GaNa₂KO₃ (Pnma) / r2SCAN / splitting of the top two valence bands: 0.00 eV
C₉H₇CrNO₃ (P1̄) / r2SCAN+rVV10 / splitting of the top two valence bands: 0.04 eV